crystal, symmetry, functional, result
CaAlSiO4(OH), P212121, r2SCAN, hole mass (along c) 3.8 m_e; hole mass (along a) 4.5 m_e; hole mass (along b) 6.3 m_e
Al₂SnO₄, Ama2, r2SCAN, hole mass (along c) 2.0 m_e; hole mass (along b) 2.5 m_e; hole mass (along a) 5.6 m_e
K₂S₂, P-62m, r²SCAN+rVV10, hole mass (in the ab plane) 3.7 m_e; hole mass (along c) 1.2 m_e
PuBr₃F, P1, r²SCAN+rVV10, hole mass (at 13° from [10−1]) 1.3 m_e; hole mass (at 12° from [1−11]) 6.1 m_e; hole mass (at 12° from the normal to the ac plane) 30 m_e
Cs₂EuBr₄, I4/mmm, r²SCAN+rVV10, hole mass (in the ab plane) 16 m_e
AgCuAs₂O₆, C2/c, r2SCAN, hole mass (at 4° from a) 7.6 m_e; hole mass (along b) 12 m_e; hole mass (at 4° from the normal to the ab plane) 20 m_e
Gd3BiO7, Cmcm, r2SCAN, hole mass (along a) 0.95 m_e; hole mass (along b) 3.8 m_e; hole mass (along c) 7.4 m_e
C₄H₉NaO₇, P-1, r²SCAN+rVV10, hole mass (at 4° from [101]) 30 m_e
PaZrI6, P-31m, r²SCAN+rVV10, hole mass (along c) 2.6 m_e
C₁₅H₂₀Cl₂N₂Ru, P-1, r²SCAN+rVV10, hole mass (at 13° from [11−1]) 19 m_e; hole mass (at 22° from the normal to the bc plane) 32 m_e
CH₂N₄, P1, r²SCAN+rVV10, hole mass (at 9° from [110]) 3.9 m_e; hole mass (at 3° from [101]) 9.3 m_e; hole mass (at 13° from [1−1−1]) 11 m_e
ZnCoO(PO₄), P-1, r²SCAN+U, hole mass (at 12° from c) 2.7 m_e; hole mass (at 28° from the normal to the bc plane) 5.0 m_e; hole mass (at 15° from [1−10]) 7.3 m_e
CuCrO₄, Imma, r²SCAN+rVV10, hole mass (along c) 2.9 m_e; hole mass (along b) 3.7 m_e; hole mass (along a) 5.7 m_e
Na₃LuSi₂O₇, P6₃/m, r2SCAN, hole mass (in the ab plane) 36 m_e; hole mass (along c) 12 m_e
C₁₁H₉N₅O, P2₁, r²SCAN+rVV10, hole mass (at 2° from c) 1.2 m_e; hole mass (at 2° from the normal to the bc plane) 4.0 m_e
Tl₂BiF₅, Immm, r2SCAN, hole mass (along a) 0.57 m_e; hole mass (along c) 1.7 m_e; hole mass (along b) 4.9 m_e
C₁₅H₁₆N₅O₃, P-1, r²SCAN+rVV10, hole mass (along a) 17 m_e
MgCo₅MnO₁₂, P1, r²SCAN+U+rVV10, hole mass (at 19° from a) 3.3 m_e; hole mass (at 19° from the normal to the ac plane) 4.2 m_e
Ca₂CuF₈, C2/m, r2SCAN, hole mass (at 3° from c) 3.5 m_e; hole mass (at 3° from the normal to the bc plane) 26 m_e; hole mass (along b) 47 m_e
Cs₃NaIrO₄, C2/c, r2SCAN, hole mass (at 2° from [101]) 36 m_e
Pm₃MgAlS₇, P6₃, r2SCAN, hole mass (in the ab plane) 0.97 m_e; hole mass (along c) 1.6 m_e
Tl2InMoF6, Pmmn, r²SCAN+U, hole mass (along a) 2.1 m_e; hole mass (along c) 2.1 m_e; hole mass (along b) 3.2 m_e
TiSiTe₆, C2/m, r²SCAN+rVV10, hole mass (at 4° from c) 0.22 m_e; hole mass (along b) 0.26 m_e; hole mass (at 4° from the normal to the bc plane) 3.1 m_e
C₁₃H₈Cl₂N₆O₂, P-1, r²SCAN+rVV10, hole mass (at 2° from the normal to the ac plane) 18 m_e; hole mass (along c) 22 m_e
Tl2AgBrCl3, Amm2, r²SCAN+rVV10, hole mass (along a) 0.44 m_e; hole mass (along b) 0.47 m_e; hole mass (along c) 0.76 m_e
Ca3VBr8, R-3m, r²SCAN+U+rVV10, hole mass (in the ab plane) 13 m_e; hole mass (along c) 24 m_e
YCuF₆, R-3, r2SCAN, hole mass (in the ab plane) 24 m_e; hole mass (along c) 18 m_e
C₆H₅FN₂O₂, P2₁/c, r²SCAN+rVV10, hole mass (at 22° from [101]) 1.5 m_e; hole mass (at 9° from [10−1]) 22 m_e; hole mass (along b) 45 m_e
(H3O)K(HSO4)2, P21/c, r2SCAN, hole mass (along b) 26 m_e
Tl₃Cd₂MnF₉, P-3m1, r²SCAN+U, hole mass (in the ab plane) 2.3 m_e; hole mass (along c) 4.8 m_e
La₃YbO₄Se₃, Amm2, r2SCAN, hole mass (along a) 0.54 m_e; hole mass (along b) 1.8 m_e; hole mass (along c) 16 m_e
Cs₂SrV₄O₁₂, P4/mmm, r2SCAN, hole mass (in the ab plane) 4.8 m_e; hole mass (along c) 2.4 m_e